Simulation summary

PBEsol ΔSCF on r2SCAN+rVV10 geometries gives a C atom (bonded to 3 H and N; one of 2 alike) of intact adsorbed SiH3(NMe2) on Ru(0001) surface with a monolayer of hydrogen adsorbed at fcc hollow sites (surface concentration Γ = 0.99 nm⁻²) (remark: not checked against measurements) a core-level C 1s binding-energy shift (relative to C bonded to 3 H and N in gaseous SiH3(NMe2), after adding the adsorbate-free surface's work function) of -0.90 eV. HSE06 ΔSCF on r2SCAN+rVV10 geometries predicts that a C atom (in C12H15HfS; bonded to H, 2 C and Hf; one of 8 alike) of the adsorbed product of the step O-Hf(MeCp)2(OMe)* + H2S → O-Hf(MeCp)2(SH)* + MeOH (earlier: Hf(MeCp)2Me(OMe) binds at O-H and loses Me as CH4) on (101)-oriented α-cristobalite SiO2 with a single-silanol surface concentration of 4.9 × 10¹⁴ cm⁻² (surface concentration Γ = 0.61 nm⁻²) (remark: not checked against measurements; the product may have lower forms) has a core-level C 1s binding-energy shift (relative to C bonded to H, 2 C and Hf in gaseous Hf(MeCp)2Me(OMe), a mean over 4 such atoms) of 0.44 eV. PBEsol ΔSCF on r2SCAN+rVV10 geometries predicts that a C atom (in C2H3O2; bonded to 2 O and C) of reacted acetic acid (split into C2H3O2 (on Ta) and H (on O)) on amorphous Ta2O5 surface with OH at an areal density of 4.7 nm⁻² (surface concentration Γ = 0.79 nm⁻²) (remark: not checked against measurements; one small patch, and a learned potential made the glass; the surface is metastable, as it has a lower form; other products may be lower) has a core-level C 1s binding-energy shift (relative to C bonded to 2 O and C in gaseous AcOH) of -2.08 eV. HSE06 ΔSCF on r2SCAN+rVV10 geometries gives a C atom (bonded to 3 H and N; one of 2 alike) of intact adsorbed SiMe3(NMe2) on bare GaN(10-10) (coverage 1.01 per nm²) (remark: not checked against measurements; at best metastable, as a reacted form is lower) a core-level C 1s binding-energy shift (relative to C bonded to 3 H and N in gaseous SiMe3(NMe2)) of -0.19 eV. r2SCAN ΔSCF on HSE06 geometries predicts that a C atom (bonded to 4 Si at 1.87 to 1.97 Å; 3.1 Å from the defect's centre; 1.3 Å into the 4H-SiC from the interface at the Si face (0001) of 4H-SiC) at a C vacancy (charge +2; 3.8 Å into the 4H-SiC from the interface at the Si face (0001) of 4H-SiC) in a stack of SiO2/4H-SiC (polar faces) (remark: atoms' shifts narrowly missed their lab check; one small model of the interface) has a core-level C 1s binding-energy shift (relative to the same atom without the defect) of 0.92 eV. PBEsol ΔSCF on r2SCAN+rVV10 geometries predicts that a C atom (bonded to O and 2 C, and to Cu of the surface; C-O 1.44 Å, C-C 1.47 to 1.51 Å, C-surface Cu 2.00 Å) of intact adsorbed hexafluoroacetylacetone (enol) on Cu(100) (clean surface) (surface concentration Γ = 0.99 nm⁻²) (remark: not checked against measurements) has a core-level C 1s binding-energy shift (relative to C bonded to O and 2 C in gaseous Hhfac, 1.31, 1.36 and 1.52 Å from its heavy neighbours, after adding the adsorbate-free surface's work function) of -4.04 eV. r2SCAN ΔSCF on r2SCAN+rVV10 geometries predicts that a C atom (bonded to 3 H and Si; one of 2 alike) of intact adsorbed SiMe3(NMe2) on AlN(0001) with 0.75 F per top-layer Al atom (surface concentration Γ = 1.00 nm⁻²) (remark: not checked against measurements; the slab has an unscreened polarization field; a bond of the surface opens) has a core-level C 1s binding-energy shift (relative to C bonded to 3 H and Si in gaseous SiMe3(NMe2)) of 0.01 eV, an initial-state part of the C 1s shift (relative to C bonded to 3 H and Si in gaseous SiMe3(NMe2)) of 0.93 eV and a final-state (screening) part of the C 1s shift (relative to C bonded to 3 H and Si in gaseous SiMe3(NMe2)) of -0.92 eV. HSE06 ΔSCF on r2SCAN+rVV10 geometries gives a C atom (in C2H5; bonded to 3 H and C) of reacted ZnEt2 (split into C2H5Zn (on O) and C2H5 (on Zn)) on hydroxylated w-ZnO(0001) with a bridging OH coverage of 5.6 nm⁻² (surface concentration Γ = 0.92 nm⁻²) (remark: not checked against measurements; the slab has an unscreened polarization field; other products may be lower) a core-level C 1s binding-energy shift (relative to C bonded to 3 H and C in gaseous ZnEt2) of -2.70 eV. r2SCAN ΔSCF on r2SCAN+rVV10 geometries gives a C atom (in C3H10NOSn; bonded to 3 H and N; one of 2 alike) of the adsorbed product of the step O-SnMe(NMe2)2* + H2O → O-SnMe(NMe2)(OH)* + HNMe2 (earlier: SnMe(NMe2)3 binds at O-H and loses NMe2 as HNMe2) on amorphous InGaZnO4 surface with OH at an areal density of 6.9 nm⁻² (surface concentration Γ = 0.86 nm⁻²) (remark: not checked against measurements; one small patch, and a learned potential made the glass; the surface is metastable, as it has a lower form; the product may have lower forms) a core-level C 1s binding-energy shift (relative to C bonded to 3 H and N in gaseous SnMe(NMe2)3) of -0.20 eV, an initial-state part of the C 1s shift (relative to C bonded to 3 H and N in gaseous SnMe(NMe2)3) of 0.68 eV and a final-state (screening) part of the C 1s shift (relative to C bonded to 3 H and N in gaseous SnMe(NMe2)3) of -0.88 eV. PBEsol ΔSCF on r2SCAN+rVV10 geometries predicts that a C atom (in C4H10Ga; bonded to 2 H, C and Ga; one of 2 alike) of reacted GaEt3 (split into C4H10ClGa (with Cl from the slab, on Cl) and C2H5 (on Ge)) on Si0.5Ge0.5(100)-2×1 with 1 ML of Cl (one on every dimer atom) (surface concentration Γ = 0.82 nm⁻²) (remark: not checked against measurements; one random arrangement of the alloy; other products may be lower) has a core-level C 1s binding-energy shift (relative to C bonded to 2 H, C and Ga in gaseous GaEt3) of -0.41 eV. r2SCAN ΔSCF on r2SCAN+rVV10 geometries predicts that a C atom (in C6H18N3O3Zr; bonded to 3 H and N; one of 5 alike) of the adsorbed product of the step O-Zr(NMe2)3* + O3 → O-Zr(NMe2)2(NMeCH2-OOOH)* (earlier: Zr(NMe2)4 binds at O-H and loses NMe2 as HNMe2) on hydroxylated (-111) face of monoclinic-phase ZrO2 bearing 4.5 bridging OH groups per square nanometer (surface concentration Γ = 0.75 nm⁻²) (remark: not checked against measurements; the product may have lower forms) has a core-level C 1s binding-energy shift (relative to C bonded to 3 H and N in gaseous Zr(NMe2)4, a mean over 8 such atoms) of -0.44 eV, an initial-state part of the C 1s shift (relative to C bonded to 3 H and N in gaseous Zr(NMe2)4, a mean over 8 such atoms) of 0.42 eV and a final-state (screening) part of the C 1s shift (relative to C bonded to 3 H and N in gaseous Zr(NMe2)4, a mean over 8 such atoms) of -0.86 eV. r2SCAN ΔSCF on r2SCAN+rVV10 geometries gives a C atom (bonded to 2 C and N; one of 2 alike) of intact adsorbed benzotriazole on bare NiSi(010), in the setting Pnma, whose b is the shortest axis (coverage 0.89 per nm²) (remark: not checked against measurements; the thin slab distorts; the surface is metastable, as it has a lower form) a core-level C 1s binding-energy shift (relative to C bonded to N and 2 C in gaseous benzotriazole, a mean over 2 such atoms, after adding the adsorbate-free surface's work function) of -1.23 eV, an initial-state part of the C 1s shift (relative to C bonded to N and 2 C in gaseous benzotriazole, a mean over 2 such atoms, after adding the adsorbate-free surface's work function) of 0.96 eV and a final-state (screening) part of the C 1s shift (relative to C bonded to N and 2 C in gaseous benzotriazole, a mean over 2 such atoms, after adding the adsorbate-free surface's work function) of -2.19 eV. r2SCAN ΔSCF gives the B_Si-Sc_Si associate in 4H-SiC (4H polytype, charge 0, on the Si site with 4 C at 1.88 to 1.89 Å, atom: C with 1 B at 1.61 Å, 1 C at 1.84 Å, 2 Si at 1.99 to 2.00 Å and 1 Sc at 2.34 Å, 1.6 Å from the defect) (remark: such values missed their lab check) a core-level C 1s binding-energy shift (relative to the same site in the perfect crystal) of 1.28 eV, a core-level C 1s binding-energy shift (relative to the mean over C's sites in the perfect crystal) of 1.25 eV, an initial-state part of the C 1s shift (relative to the same site in the perfect crystal) of 1.75 eV and a final-state (screening) part of the C 1s shift (relative to the same site in the perfect crystal) of -0.47 eV. r2SCAN ΔSCF on r2SCAN+rVV10 geometries gives a C atom (bonded to H and 2 C; one of 5 alike) of intact adsorbed aniline on amorphous Al2O3 surface at a coverage of 7.2 F atoms per nm² (surface concentration Γ = 0.90 nm⁻²) (remark: not checked against measurements; one small patch, and a learned potential made the glass; the surface is metastable, as it has a lower form; a bond of the surface opens) a core-level C 1s binding-energy shift (relative to C bonded to H and 2 C in gaseous aniline, a mean over 5 such atoms) of 0.98 eV, an initial-state part of the C 1s shift (relative to C bonded to H and 2 C in gaseous aniline, a mean over 5 such atoms) of 1.63 eV and a final-state (screening) part of the C 1s shift (relative to C bonded to H and 2 C in gaseous aniline, a mean over 5 such atoms) of -0.65 eV. PBEsol ΔSCF on r2SCAN+rVV10 geometries gives a C atom (bonded to 3 H and Pt; C-Pt 2.05 Å) of intact adsorbed Pt(MeCp)Me3 on bare Si(100) in the p(2×2) buckled-dimer reconstruction (surface concentration Γ = 0.85 nm⁻²) (remark: not checked against measurements; partly dissociated, with a bond stretched by over 18%; at best metastable, as a reacted form is lower) a core-level C 1s binding-energy shift (relative to C bonded to 3 H and Pt in gaseous Pt(MeCp)Me3) of -0.67 eV. r2SCAN ΔSCF predicts that the C_O-Nb_Hf associate in baddeleyite-type HfO2 (charge -1, on the O site with 4 Hf at 2.14 to 2.25 Å, atom: C with 1 Nb at 1.92 Å and 3 Hf at 2.20 to 2.25 Å, part of the defect) (remark: such values missed their lab check) has a core-level C 1s binding-energy shift (relative to interstitial C at charge +4) of -11.37 eV, an initial-state part of the C 1s shift (relative to interstitial C at charge +4) of -9.84 eV and a final-state (screening) part of the C 1s shift (relative to interstitial C at charge +4) of -1.53 eV.